formula & symmetry & theory & remark & energy of mixing from In2NAs and Ga2NAs in the Pmn21 structure [meV/atom] \\
\hline
monoclinic InGaNAs & Pm, #6 & r2SCAN & doubtful: it includes the strain energy of another functional's geometry & 8.135 \\